According to RPBE//rev-vdW-DF2, the reaction Sc(N(CH3)2)3* → Sc(N(CH3)2)2* + N(CH3)2* on Al/Sc-terminated Al3Sc(111) precovered with 10.3 H per nm² (2.03 nm² of surface per periodic cell) (remark: the surface itself rearranges) has an intrinsic activation energy of the surface step, from the adsorbed reactant of 1.07 eV.
At the PW6B95-D3(BJ) on a saddle from the learned potential OrbMol-v2 level, the gas-phase conversion of WCl3I3 to WCl2I4 via protonolysis by HI with release of HCl (remark: not checked against measurements; DFT didn't confirm this saddle) shows a singlet transition-state energy without ZPE relative to the free reactants of 82.4 kJ mol⁻¹.
According to HSE06 on r2SCAN geometries, an In atom (bonded to 5 O at 2.04 to 2.29 Å) in non-crystalline In-Ga oxide of metal composition In:Ga = 1:1 (pristine, quenched model 5) (remark: such values missed their lab check, which had only other elements; a learned potential made the glass) has a ¹¹⁵In quadrupole coupling C_Q (eQV_zz/h) of 205 MHz.
At the r2SCAN level, Sr on Hf's site in HfZrO4 in Pc (net spin 1 μB at charge -1 and 0 μB at charge -2) (remark: one charge is never the lowest (negative U); from an extrapolated curve; such values missed their lab check) shows a Franck–Condon shift d_FC in charge state -1, from the geometry of charge state -2 of 0.93 eV and a HR factor, q = -1, starting at the q = -2 geometry of 27.
According to G0W0@ωB97X-D3(BJ)//ωB97X-D3(BJ), gaseous CuCp(PH3) (name: (cyclopentadienyl)(phosphine)copper) (remark: not checked against measurements) has an IE of occupied level 1, numbered from the top with degenerate levels merged of 7.4 eV, an IE of occupied level 2, numbered from the top with degenerate levels merged of 9.2 eV, an IE of occupied level 3, numbered from the top with degenerate levels merged of 9.6 eV, an IE of occupied level 4, numbered from the top with degenerate levels merged of 10.0 eV, an IE of occupied level 5, numbered from the top with degenerate levels merged of 12.0 eV and an IE of occupied level 6, numbered from the top with degenerate levels merged of 12.4 eV.
At the r2SCAN level, a Zn atom (bonded to 4 O; 3.09 Å from the defect) at interstitial H (charge +1; as a hydroxyl; nearest metals Zn at 2.5 Å, Zn at 2.5 Å, Zn at 2.5 Å, Zn at 2.8 Å and Zn at 2.8 Å) in non-crystalline Ga-Zn oxide of metal composition Ga:Zn = 1:2 (remark: not checked against measurements; a learned potential made the glass; without the cell's charged background, about 0.2 eV higher per unit of positive charge; with the core hole its sign may differ) shows an initial-state zinc 1s core-electron binding energy minus its mean value in the film without defects of 0.37 eV and an initial-state Zn 1s core-level shift (CLS) from the same atom's binding energy in the pristine structure of 0.35 eV.
According to r2SCAN+rVV10, a short-circuited Pt(111)/wurtzite Al0.67Sc0.33N(0001)/Pt(111) capacitor (8 cation planes thick, ordered alloy with zigzag chains of the rarer cation, fcc Pt strained to fit the film, abrupt single-domain model, polarized from bottom to top, with one N vacancy in the layer of cation plane 6 from the bottom, one per 55 Å², neutral cell) (remark: not checked against measurements) has a VFE (uncorrected, relative to N2 at 0 K) of 3.97 eV, a Bader electron transfer ΔN (defect → bottom-electrode atoms) of 0.11 and an electrons transferred from defect to top-electrode atoms (Bader) of 0.27.
According to r2SCAN+rVV10, an isolated Zn adatom at the B-type step (triangular microfacet) on Ir(111) (remark: this method missed its lab check on metal adatoms; the program warned about an electronic state) has an adatom adsorption energy at the lower step edge, referenced to the isolated atom (negative if bound) of -2.874 eV.